Crystal, Case, Theory, Remark, Result
water-solvated SiF3-OPO(OH)2, "pre-attack state, target bond denoted by the dash", B3LYP-D4/C-PCM, -, d(Si–O) for the bond to the leaving group 1.604 Å
the first transition state in the aqueous cleavage of the Si-O bond of Si(OSiH3)(CH3)2-OSiH3 (a cluster model of a low-k organosilicate) by OH⁻, "3 further explicit waters, etchant at 1 mol/L, associative path; at this point: Si-O forms", B3LYP-D4/C-PCM, -, d(Si–O) for the bond to the leaving group 1.668 Å; imaginary-mode frequency νi (magnitude) 98 cm^-1; d(Si–O) of the forming bond 2.469 Å; angle of the bond being formed to the leaving-group bond 81 degrees
the third intermediate in the aqueous cleavage of the Si-O bond of Si(OH)3-OTi(OH)3 (a cluster model of a silicate of Ti) by HF with H3O⁺, "3 further explicit waters, etchant at 1 mol/L, its parts already together, associative path; at this point: adduct", B3LYP-D4/C-PCM, -, d(Si–O) for the bond to the leaving group 1.696 Å; Si-F bond length (entering group) 1.712 Å; angle subtended at the central atom by the added group and the leaving group 93 degrees
first transition state for Si–O bond cleavage in Si(OSiH3)2(OH)-OSiH3 (SiO2 cluster model) by H2SO4 in water, "3 further explicit waters, etchant at 1 mol/L, its parts already together, associative path; at this point: Si-O forms and H transfer", B3LYP-D4/C-PCM, -, d(Si–O) for the bond to the leaving group 1.794 Å; imaginary-mode frequency νi (magnitude) 512 cm^-1; d(Si–O) of the forming bond 1.974 Å; angle of the bond being formed to the leaving-group bond 176 degrees
first transition state in the aqueous cleavage of the Si-O bond of Si(OH)2F-OSiH3 (a cluster model of SiO2) by HF2⁻ with NH4⁺, "3 further explicit waters, etchant at 1 mol/L, its parts already together, associative path; at this point: Si-F forms and H transfer", B3LYP-D4/C-PCM, -, d(Si–O) for the bond to the leaving group 1.628 Å; imaginary-mode frequency νi (magnitude) 166 cm^-1; d(Si–F) of the forming bond 2.172 Å; angle of the bond being formed to the leaving-group bond 83 degrees
the transition state in the aqueous cleavage of the Si-O bond of Si(CH3)3-OSiH3 (a cluster model of a low-k organosilicate) by HF with H3O⁺, "3 further explicit waters, etchant at 1 mol/L, its parts already together, direct path with no adduct; at this point: Si-F forms, Si-O breaks and 3 H transfers", B3LYP-D4/C-PCM, -, d(Si–O) for the bond to the leaving group 1.906 Å; imaginary-mode frequency νi (magnitude) 252 cm^-1; d(Si–F) of the forming bond 2.201 Å; angle of the bond being formed to the leaving-group bond 179 degrees
the intermediate in the aqueous cleavage of the Si-O bond of Si(OH)3-OSiH3 (a cluster model of SiO2) by water, "2 further explicit waters, in pure water, associative path; at this point: adduct", B3LYP-D4/C-PCM, -, d(Si–O) for the bond to the leaving group 1.698 Å
fourth transition state in the aqueous cleavage of the Si-O bond of Si(NHSiH3)(OSiH3)(OH)-OSiH3 (a cluster model of silicon oxynitride) by water, "3 further explicit waters, in pure water, associative path; at this point: Si-O breaks", B3LYP-D4/C-PCM, -, d(Si–O) for the bond to the leaving group 2.264 Å; imaginary-mode frequency νi (magnitude) 97 cm^-1
first intermediate in the aqueous cleavage of the Si-O bond of Si(OH)F2-OH by F⁻, "3 further explicit waters, etchant at 1 mol/L, associative path; at this point: adduct", B3LYP-D4/C-PCM, -, d(Si–O) for the bond to the leaving group 1.675 Å
second transition state (TS2) on the pathway in which OH⁻ attacks Si(OH)2F-OSi(OH)3 (a cluster representing SiO2) in water and breaks its Si–O bond, "6 further explicit waters, etchant at 1 mol/L, associative path; at this point: Si-O breaks", B3LYP-D4/C-PCM, -, d(Si–O) for the bond to the leaving group 2.328 Å; imaginary-mode frequency νi (magnitude) 151 cm^-1
the first transition state in the aqueous cleavage of the Si-O bond of Si(CH3)3-OSi(OH)3 (a cluster model of a silylated oxide or low-k film) by OH⁻ with N(CH3)4⁺, "3 further explicit waters, etchant at 1 mol/L, its parts already together, associative path; at this point: Si-O forms", B3LYP-D4/C-PCM, -, d(Si–O) for the bond to the leaving group 1.746 Å; imaginary-mode frequency νi (magnitude) 102 cm^-1; d(Si–O) of the forming bond 2.502 Å; angle of the bond being formed to the leaving-group bond 179 degrees
saddle point of the gas-phase H2O + SiH(NH2)3 → H2 + Si(OH)(NH2)3 reaction, singlet path; second reactant: a molecular model of a hydride on nitride; surface modeled: silicon nitride, ωB97X-D3(BJ), -, bond-forming Si···O distance 1.90 Å; Mayer bond order of the forming Si-O bond 0.63
intermediate in the aqueous cleavage of the Si-O bond of Si(OSiH3)2Cl-OSiH3 (a cluster model of SiO2) by acid hydrolysis with H3O⁺, "3 further explicit waters, etchant at 1 mol/L, associative path; at this point: adduct", B3LYP-D4/C-PCM, -, d(Si–O) for the bond to the leaving group 1.658 Å
second intermediate in the aqueous cleavage of the Si-O bond of Si(OH)3-OB(OH)2 (a cluster model of borosilicate glass) by water (helped by H3PO4), "3 further explicit waters, etchant at 1 mol/L, associative path; at this point: adduct", B3LYP-D4/C-PCM, -, d(Si–O) for the bond to the leaving group 1.809 Å
"second transition state in the aqueous cleavage of the Si-O bond of C6H18O3Si3 (SMILES C[Si]1(C)O[Si](C)(C)[O:2][Si:1](C)(C)O1, between its mapped atoms) by OH⁻", "3 further explicit waters, etchant at 1 mol/L, associative path; at this point: Si-O breaks", B3LYP-D4/C-PCM, -, d(Si–O) for the bond to the leaving group 2.179 Å; imaginary-mode frequency νi (magnitude) 101 cm^-1
the first transition state in the aqueous cleavage of the Si-O bond of Si(OH)2F-OSi(OH)3 (a cluster model of SiO2) by OH⁻ with N(CH3)4⁺, "3 further explicit waters, etchant at 1 mol/L, its parts already together, associative path; at this point: Si-O forms and H transfer", B3LYP-D4/C-PCM, -, d(Si–O) for the bond to the leaving group 1.664 Å; imaginary-mode frequency νi (magnitude) 654 cm^-1; d(Si–O) of the forming bond 1.931 Å; angle of the bond being formed to the leaving-group bond 90 degrees
"first transition state in the aqueous cleavage of the Si-O bond of C8H24O4Si4 (SMILES C[Si]1(C)O[Si](C)(C)O[Si:1](C)(C)[O:2][Si](C)(C)O1, between its mapped atoms) by acid hydrolysis with H3O⁺", "3 further explicit waters, etchant at 1 mol/L, associative path; at this point: Si-O forms and H transfer", B3LYP-D4/C-PCM, a structure keeps a stray imaginary mode, d(Si–O) for the bond to the leaving group 1.849 Å; imaginary-mode frequency νi (magnitude) 92 cm^-1; d(Si–O) of the forming bond 2.343 Å; angle of the bond being formed to the leaving-group bond 178 degrees
the first transition state in the aqueous cleavage of the Si-O bond of Si(OSiH3)2(CH3)-OSiH3 (a cluster model of a low-k organosilicate) by water (helped by H2PO4⁻), "3 further explicit waters, etchant at 1 mol/L, associative path; at this point: Si-O forms", B3LYP-D4/C-PCM, -, d(Si–O) for the bond to the leaving group 1.665 Å; imaginary-mode frequency νi (magnitude) 79 cm^-1; d(Si–O) of the forming bond 2.241 Å; angle of the bond being formed to the leaving-group bond 83 degrees
first intermediate in the aqueous cleavage of the Si-O bond of Si(OH)3-OAl(OH)3⁻ (a cluster model of a silicate of Al) by acid hydrolysis with H3O⁺, "3 further explicit waters, etchant at 1 mol/L, associative path; at this point: adduct", B3LYP-D4/C-PCM, -, d(Si–O) for the bond to the leaving group 1.779 Å
fourth intermediate in the aqueous cleavage of the Si-O bond of Si(OH)F2-OSiH3 (a cluster model of SiO2) by F⁻, "6 further explicit waters, etchant at 1 mol/L, associative path; at this point: adduct", B3LYP-D4/C-PCM, -, d(Si–O) for the bond to the leaving group 1.986 Å
gaseous SiOBr⁻, "singlet, anion of: bromooxosilicon", ωB97X-D3(BJ), -, Si–O distance 1.538 Å; Si–Br distance 2.523 Å; ∠Br–Si–O 108 degrees
second transition state in the aqueous cleavage of the Si-O bond of Si(NH2)3-OSiH3 (a cluster model of silicon oxynitride) by F⁻, "3 further explicit waters, etchant at 1 mol/L, associative path; at this point: Si-O breaks", B3LYP-D4/C-PCM, -, d(Si–O) for the bond to the leaving group 2.714 Å; imaginary-mode frequency νi (magnitude) 99 cm^-1
second intermediate in the aqueous cleavage of the Si-O bond of SiF3-OSi(OH)2F (a cluster model of SiO2) by water (helped by H3PO4), "3 further explicit waters, etchant at 1 mol/L, associative path; at this point: adduct", B3LYP-D4/C-PCM, -, d(Si–O) for the bond to the leaving group 1.651 Å
first transition state in the aqueous cleavage of the Si-O bond of Si(OH)-O at a bridgehead of the cage Si(OSiH2O)3SiH (a cluster model of SiO2) by water, "3 further explicit waters, in pure water, associative path; at this point: Si-O forms", B3LYP-D4/C-PCM, -, d(Si–O) for the bond to the leaving group 1.663 Å; imaginary-mode frequency νi (magnitude) 80 cm^-1; d(Si–O) of the forming bond 2.160 Å; angle of the bond being formed to the leaving-group bond 85 degrees
fourth transition state in the aqueous cleavage of the Si-O bond of Si(OSiH3)F2-OSiH3 (a cluster model of SiO2) by water (helped by H3PO4), "3 further explicit waters, etchant at 1 mol/L, associative path; at this point: Si-O breaks", B3LYP-D4/C-PCM, -, d(Si–O) for the bond to the leaving group 2.139 Å; imaginary-mode frequency νi (magnitude) 75 cm^-1
second transition state in the aqueous cleavage of the Si-O bond of Si(OH)2F-OSiH3 (a cluster model of SiO2) by HO2⁻ (keeping its O-O bond), "3 further explicit waters, etchant at 1 mol/L, associative path; at this point: Si-O breaks", B3LYP-D4/C-PCM, -, d(Si–O) for the bond to the leaving group 2.396 Å; imaginary-mode frequency νi (magnitude) 111 cm^-1
second transition state in the aqueous cleavage of the Si-O bond of Si(NH2)3-OSiH3 (a cluster model of silicon oxynitride) by HF, "3 further explicit waters, etchant at 1 mol/L, associative path; at this point: 2 H transfers", B3LYP-D4/C-PCM, -, d(Si–O) for the bond to the leaving group 1.728 Å; imaginary-mode frequency νi (magnitude) 494 cm^-1
third transition state in the aqueous cleavage of the Si-O bond of Si(OH)3-OB(OH)2 (a cluster model of borosilicate glass) by water, "3 further explicit waters, in pure water, associative path; at this point: Si-O breaks and H transfer", B3LYP-D4/C-PCM, -, d(Si–O) for the bond to the leaving group 1.899 Å; imaginary-mode frequency νi (magnitude) 677 cm^-1
first intermediate in the aqueous cleavage of the Si-O bond of Si(OSiH3)2F-OSiH3 (a cluster model of SiO2) by water (helped by F⁻), "3 further explicit waters, etchant at 1 mol/L, associative path; at this point: adduct", B3LYP-D4/C-PCM, -, d(Si–O) for the bond to the leaving group 1.655 Å
third transition state in the aqueous cleavage of the Si-O bond of Si(OH)2-O in the ring Si(OH)2O(SiH2O)4 (a cluster model of SiO2) by HF2⁻, "3 further explicit waters, etchant at 1 mol/L, associative path; at this point: Si-O breaks", B3LYP-D4/C-PCM, -, d(Si–O) for the bond to the leaving group 2.239 Å; imaginary-mode frequency νi (magnitude) 137 cm^-1
second transition state in the aqueous cleavage of the Si-O bond of Si(OSiH3)2(OH)-OSiH3 (a cluster model of SiO2) by water (helped by NH4⁺), "3 further explicit waters, etchant at 1 mol/L, associative path; at this point: H transfer", B3LYP-D4/C-PCM, -, d(Si–O) for the bond to the leaving group 1.883 Å; imaginary-mode frequency νi (magnitude) 548 cm^-1
second transition state (TS2) on the pathway in which OH⁻ attacks Si(OH)3-OSiH3 (a cluster representing SiO2) in water and breaks its Si–O bond, "2 further explicit waters, etchant at 1 mol/L, associative path; at this point: Si-O breaks", B3LYP-D4/C-PCM, -, d(Si–O) for the bond to the leaving group 2.199 Å; imaginary-mode frequency νi (magnitude) 166 cm^-1